DFT results

| formula | symmetry | theory | remark | formation energy [eV atom⁻¹] |
|---|---|---|---|---|
| Lu2SSe2 | P-6m2 | DFT-PBE | doubtful | -1.7 |
| InY2N3 | C2/c | DFT-PBE | - | -1.0 |
| Ta2Ir3Pt3B2 | P4mm | DFT-PBE | - | -0.3 |
| Lu2CrGa8 | P4/mmm | DFT-PBE | - | -0.3 |
| Ga4SrCsH4 | P2/m | PET-OMat-S (machine-learned potential) | - | -0.2 |
| MnHgSSe | R3m | DFT (LDA) | doubtful: it includes the strain energy of another functional's geometry | -0.3 |
| InBNP | P3m1 | DFT (LDA) | doubtful: it includes the strain energy of another functional's geometry | 0.1 |
| FeB-type ZrGe | - | DFT-PBEsol | - | -0.9 |